Computed values

formula; symmetry; case; method; result
monoclinic Mg2ZnO3; Cc; biaxially strained by -2.4% in the (001) plane; rigid-ion Morse (force field); "total energy per atom referenced to zero strain 10.09 meV/atom; mean in-plane normal stress in the tension-positive convention -5.749 GPa"
tetragonal Ta2Nb2GeSi; P4mm; -; DFT-HSE06; electronic density of states near the Fermi level (within about 0.2 eV) 0.375 states/eV per atom